Q: What does PBEsol give for Pd substituting for Ir in Ti2Ir2Au (P4/mbm) (1 in 12)?
A: The substitution energy E$_{sub}$ is 0.21 eV.

Task: estimate the PBEsol result for intermetallic Pt$_{4}$NiAl$_{5}$ (Cmmm).
Answer: theoretical band gap E$_{g}$ 0.00 eV

Task: estimate the r²SCAN result for a BaH$_{4}$O$_{2}$Br$_{2}$(001) slab (C2/c) (15.2 Å slab).
Answer: surface energy σ 0.22 J/m^2

Task: estimate the LDA result for Ir substituting for Ta in wolframite InTaO4 (P2/c) (1 in 4).
Answer: theoretical width of the largest electronic gap close to E$_{F}$ 1.603 eV and theoretical HOMO-LUMO energy gap ΔE$_{HL}$ 0.000 eV